According to DFT (r2SCAN), TbCoSi2 (Cmcm, orthorhombic) has a phonon-limited resistivity at 300 K along the best direction in r2SCAN, with any correction for spin-orbit coupling of 16.30 μΩ cm. At the DFT (r2SCAN) level, La2YO3 (P-3m1) shows a phonon-limited resistivity at 300 K along the best direction in r2SCAN, with any correction for spin-orbit coupling of 48.72 μΩ cm. According to DFT (r2SCAN), Cu2Zn (P-3m1, trigonal) has a phonon-limited resistivity at 300 K along the best direction in r2SCAN, with any correction for spin-orbit coupling of 3.04 μΩ cm. According to DFT (r2SCAN), Sc3AlB4 (Pmmm, orthorhombic) has a phonon-limited resistivity at 300 K along the best direction in r2SCAN, with any correction for spin-orbit coupling of 10.74 μΩ cm. According to DFT (r2SCAN), Y2ZrN3 (P-3m1, trigonal) has a phonon-limited resistivity at 300 K along the best direction in r2SCAN, with any correction for spin-orbit coupling of 17.89 μΩ cm. At the DFT (r2SCAN) level, Ca2PdZn2 (Immm, orthorhombic) shows a phonon-limited resistivity at 300 K along the best direction in r2SCAN, with any correction for spin-orbit coupling of 16.41 μΩ cm. At the DFT (r2SCAN) level, Sc3TiN4 (Cmmm) shows a phonon-limited resistivity at 300 K along the best direction in r2SCAN, with any correction for spin-orbit coupling of 13.56 μΩ cm. According to DFT (r2SCAN), CaCu5-type LaCu5 (P6/mmm, hexagonal) has a phonon-limited resistivity at 300 K along the best direction in r2SCAN, with any correction for spin-orbit coupling of 14.48 μΩ cm. According to DFT (r2SCAN), La2Mg2Al15 (R-3m, rhombohedral) has a phonon-limited resistivity at 300 K along the best direction in r2SCAN, with any correction for spin-orbit coupling of 17.04 μΩ cm and a product of density and phonon-limited resistivity at 300 K of 79.5 μΩ cm g/cm³. At the DFT (r2SCAN) level, Y2PS (R-3m, rhombohedral) shows a phonon-limited resistivity at 300 K along the best direction in r2SCAN, with any correction for spin-orbit coupling of 14.39 μΩ cm. At the DFT (r2SCAN) level, Sc3S4 (I4/mmm, tetragonal) shows a phonon-limited resistivity at 300 K along the best direction in r2SCAN, with any correction for spin-orbit coupling of 23.85 μΩ cm. At the DFT (r2SCAN) level, Zr6N (P-31m, trigonal) shows a phonon-limited resistivity at 300 K along the best direction in r2SCAN, with any correction for spin-orbit coupling of 78.40 μΩ cm.